Computed values

compound  case  method  remark  result
N_O in a-InGaZnO₄ (cooling rate 270 K/ps)  at an O site with original Ga–O bonds of 1.83 and 1.99 Å and In–O bonds of 2.21 and 2.45 Å, E_F at the CBM, referenced to ½N₂ and ½O₂  DD-PBE0  a learned potential made the glass; not checked against measurements, and a related check on crystals missed; a single hole may be bound too weakly; one site in one model; may include the glass's own relaxation  formation energy at charge 0 4.83 eV
hydrogenated amorphous silicon carbonitride (SiCN:H) with 39% H (modelled as Si36N22C28H54)  one N2 molecule, at one cell's bottleneck, centred 1.94 Å from the nearest atom of the undisturbed glass, closest contact N to H 2.20 Å  rev-vdW-DF2 on r2SCAN+rVV10 geometries  not checked against measurements; the glass is a bond-switching model; a lower path may be missing  overall permeation barrier along the optimal minimum-energy path (MEP) through the glass, referenced to the isolated gas species 0.58 eV; diffusion activation energy E_D (maximum along the most favourable pathway through the glass, measured from the most stable site) 0.70 eV
a-In-Ga-Zn-O (In:Ga:Zn = 2:2:1) containing an H_i defect  per-site values, averaged  HSE06 (relaxed in HSE06)  a learned potential made the glass; not checked against measurements; leaves out levels buried in the valence band, so may be too shallow; some of its traps are shallow in r2SCAN, and may ionise in a larger cell  filled Kohn-Sham defect level relative to the conduction band minimum (charge -1, as a hydroxyl beside two trapped electrons) -1.09 eV
Q³ α-cristobalite SiO₂(101) surface (4.9 SiOH nm⁻²)  loss peak (mostly the O-H stretch of OH bonded to Si) in the infrared difference spectrum (after less before, reacting groups only, field normal to the surface, 20 cm-1 line width) of the step O-H* + Si(nPr)(OMe)3 → O-Si(nPr)(OMe)2* + MeOH, cell covering 1.6 square nanometres  r2SCAN+rVV10  such values missed their lab check in r2SCAN+rVV10; the product may have lower forms  ν̃_harm 3773 cm^-1
clean Cu(111) surface  surface Cu atom (bonded to 9 Cu, and to Sn of the adsorbate; 0.1 Å below the adsorbate-free surface's top heavy atom) beside reacted SnI4 (split into I2Sn (on Cu) and 2 × I (on Cu)), surface coverage 1.14 nm⁻²  r2SCAN+rVV10  other products may be lower  length of the shortest copper–copper bond 2.43 angstrom; Cu-Cu bond length (max) 2.53 angstrom; bond length between surface Cu and adsorbate Sn 2.58 angstrom
a-Al₂O₃ (7.2 OH/nm²)  inhibitor layer of 1-octanethiol (bound by OctSH + OH* → C8H17S* + H2O), cell footprint 1.11 nm²  HSE06-D3(BJ)//r2SCAN+rVV10  r2SCAN+rVV10 missed its lab check on layers' densities and losses; one patch of a glass that a learned potential made; the full layer is unfavourable at 200 °C and 100 Pa; the slab has a lower form  full-layer coverage, until sites run out or further molecules gain over 0.7 eV less than the first 5.4 molecules per nm²
reaction Ni(CH2CHCH2)2(g) + H2(g) → Ni(s) + 2 CH3CHCH2(g)  -  CCSD(T) with measured sublimation enthalpies  -  reaction enthalpy at 298 K -1.40 eV
V-doped m-Hf₀.₅Zr₀.₅O₂ (space group P21/c), 12.5% V and 3.12% charge-compensating vacancies on the cation sites  zero stress, one Zr₁₄Hf₁₃V₄O₆₄ special quasirandom structure (SQS)  HSE  not checked against measurements  shortest lattice parameter of the pseudocubic cell 5.095 angstrom; second-longest pseudocubic lattice parameter 5.126 angstrom; maximum pseudocubic lattice parameter 5.352 angstrom
the transition state of the gas-phase oxygen transfer RhCl(CO)2 + N2O → RhOCl(CO)2 + N2  singlet path  ωB97X-D3(BJ)  -  absolute value of the imaginary frequency 1125 cm^-1; sum of Hirshfeld charges on the atoms of the first reactant 0.03 e; magnitude of the net spin population on the first reactant's atoms 0.26
(100)-oriented orthorhombic HfO₂ on amorphous SiO₂  Si atom (bonded to 5 O at 1.66 to 1.82 Å; bonded to the added O; 3.4 Å into the amorphous SiO2 from the interface) at interstitial O (charge -2; 4.1 Å into the amorphous SiO2 from the interface) in a stack  PBEsol ΔSCF on HSE06 geometries  atoms' shifts narrowly missed their lab check; one small model of the interface; atoms move off their sites; the frozen core made Si's shifts 12% too large in test molecules; not converged with the cell's size  change in the same atom's Si 2p binding energy on introducing the defect -1.60 eV; initial-state part of the defect-induced Si 2p BE shift (same atom, with vs. without the defect) -1.37 eV
gaseous RuBr(CO)2  name: bromodicarbonylruthenium  r2SCAN-D4//ωB97X-D3(BJ)  not checked against measurements  vertical IP 9.23 eV; adiabatic ionisation energy 8.73 eV; vertical EA 2.46 eV; EA_ad 2.73 eV; vertical detachment energy of the anion 2.82 eV
W segregated at the Σ9 (221)[11̄0] symmetric tilt grain boundary in bcc Mo  1 solute atom per 0.89 nm²  r²SCAN  not checked against measurements  solute segregation energy at the fracture surface, lowest-energy site of both surfaces, relative to a substitutional site in bulk Mo (negative means attraction to the surface) 0.01 eV
amorphous TiO2 with 4.1 OH per nm²  reaction O-H* + Hf(MeCp)2Me(OMe) → O-Hf(MeCp)2(OMe)* + CH4 (Hf(MeCp)2Me(OMe) = methoxo(methyl)bis(methylcyclopentadienyl)hafnium), 1.46 nm² cell, gas at 10 Pa  transition-state theory on rev-vdW-DF2//r2SCAN+rVV10  this method missed its lab check on sticking probabilities; one patch of a glass that a learned potential made  log10(r_net / s⁻¹) per site at 150 °C, competing reactions neglected 4.1; log10(r_net / s⁻¹) per site at 250 °C, competing reactions neglected 3.3; log10(r_net / s⁻¹) per site at 350 °C, competing reactions neglected 2.1; log10(r_net / s⁻¹) per site at 450 °C, competing reactions neglected 1.1
clean Ru(0001) surface  surface Ru atom (bonded to H and 9 Ru; level with the adsorbate-free surface's top heavy atom; one of 2 alike) beside the adsorbed product of the step NH2* → NH* + H* (earlier: NH2 is adsorbed alone), surface coverage 0.99 nm⁻²  r2SCAN on r2SCAN+rVV10 geometries  the product may have lower forms  ground-state QTAIM charge of Ru 0.01 e; Q_Bader of Ru (final state, incl. core-hole charge) -0.27 e
hydroxylated m-HfO₂(1̄11) with terminal and bridging OH coverages of 2.3 and 2.3 nm⁻²  surface Hf atom (bonded to 6 O, and to O of the adsorbate; 1.8 Å below the adsorbate-free surface's top heavy atom) beside intact adsorbed EtCOOH, surface coverage 0.76 nm⁻²  HSE06 ΔSCF on r2SCAN+rVV10 geometries  its lab check passed, but had no case like this; at best metastable, as a reacted form is lower; less sure for a transition metal in a compound  Hf 4f7/2 CLS relative to the substrate component 0.22 eV
dimerized Si(100) (2×1) with a single Br chemisorbed on every dimer atom  one impact of a neutral 25 eV Ar atom, incident along the normal, aimed at a point 0.1 Å from the highest atom, which is Br, on a line that passes 0.10 Å from Br 2.1 Å above the top and 0.70 Å from Si at the top, slab at 0 K, depths below the host's highest atom, negative above it  r2SCAN molecular dynamics  one trajectory, not a mean  kinetic energy of the impinging particle at a simulation time of 48.8 fs 4.62 eV
solid C6H20N4Si (SMILES CN(C)N[Si](C)(C)NN(C)C)  molecular solid, space group: P1̄, formula units per primitive cell: 2  PBE0-D4//rev-vdW-DF2  the same calculation in rev-vdW-DF2 missed its lab check on differences between like compounds; melting and decomposition are ignored; a very soft mode may overstate the entropy and pressure  log10(p_vap/Pa) at -25 °C 2.0; log10(p_vap/Pa) at 25 °C 4.7; log10(p_vap/Pa) at 75 °C 6.6; solid–vapour equilibrium temperature at 1 Torr 249 K
gas-phase dissociative ionization e⁻ + GaMe2(OMe) → GaMe2 + OCH3⁺ (rearranged) + 2 e⁻  -  B2GP-PLYP-D3(BJ)//ωB97X-D3(BJ)  not checked against measurements  0 K thermochemical threshold energy 11.30 eV
amorphous phase of In-Ga-Zn-O with 1:3:2 cation stoichiometry  O atom (bonded to 1 In, 2 Ga and 1 Zn; 2.80 Å from the defect) at interstitial H (charge +1; as a hydroxyl; nearest metals Zn at 2.4 Å, Zn at 2.5 Å, Ga at 2.6 Å, Zn at 2.7 Å and In at 2.7 Å)  LAK on r2SCAN geometries  such values missed their lab check; a learned potential made the glass  NQCC C_Q for ¹⁷O 2.40 MHz
cubic BN  zirconium replacing boron, optimal growth conditions for doping, Zr at -1.92 eV and B at -0.64 eV on a chemical-potential scale where the pure elements are 0  r2SCAN with HSE06 band edges  not converged with the cell's size; not checked against measurements  formation energy at the VBM for charge state +1 6.99 eV; formation energy at the VBM for charge state 0 11.86 eV; formation energy at the VBM for charge state -1 18.06 eV; formation energy (E_F = E_g/2) 9.88 eV
amorphous In-Zn mixed oxide with a molar In-to-Zn ratio of 1:1  O atom (of a hydroxyl; neighbours Zn at 1.96 Å (which has 4 O), Zn at 2.03 Å (5 O), Zn at 2.07 Å (5 O); H at 1.017 Å; 1.02 Å from the defect) at interstitial H (charge +1; as a hydroxyl; nearest metals Zn at 2.2 Å, Zn at 2.4 Å, Zn at 2.5 Å, In at 2.6 Å and In at 2.7 Å)  r²SCAN  such values missed their lab check; a learned potential made the glass; includes a lasting rearrangement of the glass  NQCC C_Q for ¹⁷O -2.71 MHz; EFG tensor asymmetry 0.65
GaEt3 adsorbed on hydroxylated β-Ga2O3(010), with 5.8 terminal OH and 5.8 bridging OH per nm²  coverage 0.73 per nm², intact  rev-vdW-DF2//r2SCAN+rVV10  not checked against measurements  adsorbate binding energy E_b (more negative = stronger binding) -1.05 eV
gaseous ZnMe(hmds)  name: (bis(trimethylsilyl)amido)(methyl)zinc  binary-encounter-Bethe (BEB) theory on Hartree-Fock orbitals with an ωB97M-V threshold  not checked against measurements  total electron-impact ionization cross section at 10 eV 0.278 Å²; total electron-impact ionization cross section at 12 eV 0.953 Å²; total electron-impact ionization cross section at 15 eV 3.39 Å²; total electron-impact ionization cross section at 20 eV 10.6 Å²; total electron-impact ionization cross section at 30 eV 20.7 Å²; total electron-impact ionization cross section at 50 eV 29.1 Å²
surface reaction SiICH₃_ads → CH₃_ads + SiI_ads on Mo₃Si(110), Si termination  -  rev-vdW-DF2  not checked against measurements  surface reaction energy ΔE, each adsorbate in its own cell 0.37 eV